3C-SiC, substitutional lead impurity at the carbon site by HSE06 => emission linewidth at 300 K for electron capture by the +1 charge state 0.43 eV